Within DFT-HSE06, V_O near the a-SiO₂/a-InGaZnO₄ interface (site with 1 Ga and 2 Zn neighbors in amorphous InGaZnO₄, 2.2 Å away from interface 2) (remark: one site in one model; shallow levels aren't counted; the defect moves or rebonds away from this site; a lower structure may be missing) is found to have an only stable charge state within the gap of amorphous InGaZnO₄ of 2 e.
An O atom (neighbours Ga at 1.91 Å (which has 4 O), In at 2.21 Å (4 O), In at 2.33 Å (6 O), In at 2.42 Å (6 O); 1.95 Å from the defect) at an O vacancy (charge +2; the missing O was bonded to 3 In and 1 Zn; nearest metals In at 2.2 Å, Zn at 2.3 Å, In at 2.4 Å, In at 2.6 Å and Ga at 3.1 Å) in amorphous InGaZnO4 (1 eV broadening, energy scale calibrated to ZnO's measured peak) was studied in r2SCAN with a full core hole (remark: not checked against measurements; a learned potential made the glass), where its σ_peak (O K-edge absorption, 1st of 3 peaks) equals 1.19 Mb, its oxygen K-edge photoabsorption cross section at peak 2 of 3 equals 0.47 Mb and its σ_abs at the 3rd of 3 O K-edge peaks equals 0.41 Mb.
splitting of chemisorbed WOI₂ into adsorbed WOI and an iodine adatom on Si-terminated WSi₂(112) with the tetragonal structure was studied in r2SCAN+rVV10//rev-vdW-DF2 (remark: the same calculation in rev-vdW-DF2 missed its lab check; the surface itself rearranges; no saddle, as the path falls straight to the products; the top lies below the separated reactants or products), where its energy of the highest point on the proposed path relative to the adsorbed reactant equals -0.19 eV.
Within DFT-PBEsol, the (-221) twin boundary in m-HfO₂ (remark: from thin grains and few k-points, so it can be tenths of an eV off; may depend on the cell's size) is found to have a highest occupied level vs. bulk VBM of -0.11 eV and a lowest unoccupied state energy referenced to the bulk conduction-band minimum of 0.18 eV.
Within CCSD(T)//ωB97X-D3(BJ), the gas-phase dissociative ionization e⁻ + InMe2(SiH3) → InMe2 + SiH3⁺ + 2 e⁻ (remark: not checked against measurements) is found to have an E_th (thermochemical, 0 K) of 10.76 eV.
Within transition-state theory on rev-vdW-DF2//r2SCAN+rVV10, Mo(CO)6 adsorbed on a full inhibitor layer of 2,2,6,6-tetramethyl-3,5-heptanedione (enol) (bound by Hthd + OH* → C11H19O2* + H2O; 1.4 per nm²) on a-SiO₂ with a surface OH coverage of 4.1 per nm² (1.45 nm² surface unit cell) (remark: not checked against measurements; one patch of a glass that a learned potential made; the reference layer relaxed to a lower form; the slab has a lower form; with estimated vibrations) is found to have a 150 °C rate constant for desorption as the intact molecule, as log10(k/s⁻¹) of 12.5.
Al-doped SiGe (F-43m, 7.3×10²⁰ cm⁻³, 3.12% of Si sites substituted) (ordered alloy, periodically repeated neutral dopants, lattice constants fixed at the undoped r2SCAN values, no SOC) was studied in LAK on r2SCAN geometries (remark: not checked against measurements), where its theoretical undoped host band gap equals 1.112 eV.
LuCuSi (P63/mmc) (r2SCAN structure) was studied in LAK + Boltzmann transport with a constant mean free path (remark: the same calculation in r2SCAN missed its lab check; the mean Hall coefficient's sign depends on the scattering that is assumed), where its ordinary low-field Hall coefficient R_H for B ∥ a at 295 K (negative for electrons) equals -0.802 ×10⁻¹⁰ m³/C, its 295 K low-field ordinary Hall coefficient (B along c, electrons negative, holes positive) equals -5.78 ×10⁻¹⁰ m³/C and its ordinary ⟨R_H⟩ (295 K, B → 0, orientation average) equals -2.46 ×10⁻¹⁰ m³/C.
Substitutional iridium (Ir_C) in cubic diamond (carbon) (charge -1, atom: Ir with 13 C at 1.84 to 2.58 Å, part of the defect) was studied in HSE06 ΔSCF on r2SCAN geometries (remark: such values missed their lab check, which had only other elements; the frozen core may make Ir's shifts too large), where its Ir 4f BE shift referenced to the iridium-on-carbon defect with charge +1 equals -3.62 eV.
the gas-phase reaction MgCl(NEtMe) → MgCl + NEtMe was studied in CCSD(T)//PBE0-D3(BJ) (remark: not checked against measurements), where its reaction enthalpy for bond cleavage at 298 K equals 294.0 kJ mol⁻¹.
Within rev-vdW-DF2//r2SCAN+rVV10, the reaction Al(Me2amd)2* + F* + H(Me2amd)(g) → Al(Me2amd)3* + HF(g) (Me2amd = N,N'-dimethylacetamidinate) at a top Al atom (originally bonded to 4 F and 2 O) on glassy AlOF (rebuilt surface geometry, in-plane cell area 1.39 nm²) (remark: not checked against measurements; a state may be metastable; one site of one small amorphous model) is found to have a reaction energy for uptake of the ligand of 1.22 eV.
Within r2SCAN+rVV10, a shorted capacitor of tetragonal (P4mm) PbTiO3 (001) between Cr(001) electrodes (17 cation planes thick, ending in TiO2, bcc Cr strained to fit the film, abrupt single-domain model, planes counted from the interface that the polarization points away from) (remark: not checked against measurements) is found to have a DOS at the Fermi level in cation layer 7 of 0.016 per eV per cation, a DOS at the Fermi level in cation layer 8 of 0.00068 per eV per cation, a DOS at the Fermi level in cation layer 9 of 0.067 per eV per cation, a DOS at the Fermi level in cation layer 10 of 0.0017 per eV per cation, a DOS at the Fermi level in cation layer 11 of 0.17 per eV per cation and a DOS at the Fermi level in cation layer 12 of 0.0036 per eV per cation.